First-principles data

r2SCAN run on tetragonal Ni9Ga2Al in P4/mmm finished: plasma frequency = 3.98 eV, rms Fermi velocity = 3.69 ×10⁵ m/s, resistivity times mean free path = 12.8 ×10⁻¹⁶ Ω m², lowest plasma frequency = 3.75 eV, highest plasma frequency = 4.10 eV, resistivity times mean free path along best axis = 12.2 ×10⁻¹⁶ Ω m²
r2SCAN run on monoclinic Zr2Pd2Al in C2/c finished: plasma frequency = 2.36 eV, rms Fermi velocity = 2.23 ×10⁵ m/s, resistivity times mean free path = 21.5 ×10⁻¹⁶ Ω m², lowest plasma frequency = 2.14 eV, highest plasma frequency = 2.48 eV, resistivity times mean free path along best axis = 19.1 ×10⁻¹⁶ Ω m²
r2SCAN run on monoclinic Sc4CS in C2/m finished: plasma frequency = 2.28 eV, rms Fermi velocity = 2.59 ×10⁵ m/s, resistivity times mean free path = 25.3 ×10⁻¹⁶ Ω m², lowest plasma frequency = 2.18 eV, highest plasma frequency = 2.36 eV, resistivity times mean free path along best axis = 23.1 ×10⁻¹⁶ Ω m²
r2SCAN run on CoB in Cmcm finished: plasma frequency = 3.39 eV, rms Fermi velocity = 3.38 ×10⁵ m/s, resistivity times mean free path = 15.0 ×10⁻¹⁶ Ω m², lowest plasma frequency = 2.56 eV, highest plasma frequency = 4.07 eV, resistivity times mean free path along best axis = 11.3 ×10⁻¹⁶ Ω m²
r2SCAN run on Ba3Zn2Sn3 in Cmcm finished: plasma frequency = 0.81 eV, rms Fermi velocity = 5.16 ×10⁵ m/s, resistivity times mean free path = 424 ×10⁻¹⁶ Ω m², lowest plasma frequency = 0.48 eV, highest plasma frequency = 1.18 eV, resistivity times mean free path along best axis = 225 ×10⁻¹⁶ Ω m²
r2SCAN run on cubic NbCoRhCu in F-43m finished: plasma frequency = 3.90 eV, rms Fermi velocity = 4.87 ×10⁵ m/s, resistivity times mean free path = 16.4 ×10⁻¹⁶ Ω m²
r2SCAN run on tetragonal YRhGa6 in P4/mmm finished: plasma frequency = 5.40 eV, rms Fermi velocity = 8.60 ×10⁵ m/s, resistivity times mean free path = 15.0 ×10⁻¹⁶ Ω m², lowest plasma frequency = 4.82 eV, highest plasma frequency = 5.66 eV, resistivity times mean free path along best axis = 13.6 ×10⁻¹⁶ Ω m²
r2SCAN run on Hf3GeCN in P-3m1 finished: plasma frequency = 4.08 eV, rms Fermi velocity = 5.80 ×10⁵ m/s, resistivity times mean free path = 18.9 ×10⁻¹⁶ Ω m², lowest plasma frequency = 3.68 eV, highest plasma frequency = 4.26 eV, resistivity times mean free path along best axis = 17.6 ×10⁻¹⁶ Ω m²
r2SCAN run on rhombohedral SrPd2Pt in R-3m finished: plasma frequency = 2.59 eV, rms Fermi velocity = 2.63 ×10⁵ m/s, resistivity times mean free path = 23.1 ×10⁻¹⁶ Ω m², lowest plasma frequency = 2.39 eV, highest plasma frequency = 2.68 eV, resistivity times mean free path along best axis = 22.0 ×10⁻¹⁶ Ω m²
r²SCAN+rVV10 run on PaSn4S7 in Cm finished: plasma frequency = 1.43 eV, rms Fermi velocity = 2.23 ×10⁵ m/s, resistivity times mean free path = 55.9 ×10⁻¹⁶ Ω m², lowest plasma frequency = 0.63 eV, highest plasma frequency = 1.74 eV, resistivity times mean free path along best axis = 35.7 ×10⁻¹⁶ Ω m²
r2SCAN run on NbVNi6 in Pmm2 finished: plasma frequency = 3.11 eV, rms Fermi velocity = 2.34 ×10⁵ m/s, resistivity times mean free path = 13.7 ×10⁻¹⁶ Ω m², lowest plasma frequency = 2.57 eV, highest plasma frequency = 3.42 eV, resistivity times mean free path along best axis = 11.1 ×10⁻¹⁶ Ω m²
r2SCAN run on tetragonal SrMg2In2 in I4/mmm finished: plasma frequency = 4.73 eV, rms Fermi velocity = 6.53 ×10⁵ m/s, resistivity times mean free path = 15.8 ×10⁻¹⁶ Ω m², lowest plasma frequency = 4.49 eV, highest plasma frequency = 4.84 eV, resistivity times mean free path along best axis = 15.6 ×10⁻¹⁶ Ω m²
r2SCAN run on tetragonal ordered HfNiCuIn0.5Al0.5 in P-4m2 finished: plasma frequency = 3.64 eV, rms Fermi velocity = 4.40 ×10⁵ m/s, resistivity times mean free path = 17.1 ×10⁻¹⁶ Ω m², lowest plasma frequency = 3.49 eV, highest plasma frequency = 3.72 eV, resistivity times mean free path along best axis = 16.4 ×10⁻¹⁶ Ω m²
r2SCAN run on rhombohedral La3Pt2 in R-3 finished: plasma frequency = 2.10 eV, rms Fermi velocity = 2.32 ×10⁵ m/s, resistivity times mean free path = 27.9 ×10⁻¹⁶ Ω m², lowest plasma frequency = 2.09 eV, highest plasma frequency = 2.13 eV, resistivity times mean free path along best axis = 26.8 ×10⁻¹⁶ Ω m²
r2SCAN run on tetragonal MnRhPt2 in P4/mmm finished: plasma frequency = 5.01 eV, rms Fermi velocity = 4.31 ×10⁵ m/s, resistivity times mean free path = 9.38 ×10⁻¹⁶ Ω m², lowest plasma frequency = 4.41 eV, highest plasma frequency = 5.29 eV, resistivity times mean free path along best axis = 8.69 ×10⁻¹⁶ Ω m²
r2SCAN run on Nb11W5 in Pm-3m finished: plasma frequency = 7.60 eV, rms Fermi velocity = 6.15 ×10⁵ m/s, resistivity times mean free path = 5.75 ×10⁻¹⁶ Ω m²